Calculated properties

aqueous cleavage of the Si-O bond of Si(OH)2-O in the ring Si(OH)2O(SiH2O) (a cluster model of strained SiO2) by HF with H3O⁺, 3 additional explicit water molecules, 1 M preassociated etchant, associative pathway
functional: DLPNO-CCSD(T)/CBS//B3LYP-D4 plus ωB97M-V/SMD solvation
remark: this method missed its lab check; in ωB97M-V/SMD it lies below a neighboring minimum, so is no barrier from that side
ΔG‡ of the second TS (Si–O scission with H transfer, 25 °C) measured from the separated reactants: -17.9 kJ/mol